Ag₂AsS₂Se₂Sn (P1) (1 + 1 superlattice) was studied in optB88-vdW (remark: doubtful: it includes the strain energy of another functional's geometry), where its formation energy equals -0.24 eV atom⁻¹.